First-principles data

[hybrid DFT (HSE06)] 3C-SiC [F-43m], vacancy of Si, 3C polytype, charge +1, spin 1/2, about C2v symmetry, nucleus: C with 4 Si at 1.88 to 1.89 Å, 2.93 Å from the atom with the most spin, mean of 2 alike (remark: a lower, rearranged state exists; the state is in doubt; may be spin-contaminated): principal ¹³C hyperfine value (smallest in size) = 12.1 MHz, principal ¹³C hyperfine value (middle in size) = 12.2 MHz, principal ¹³C hyperfine value (largest in size) = 24.8 MHz, core-polarization part of the isotropic ¹³C hyperfine coupling = -4.23 MHz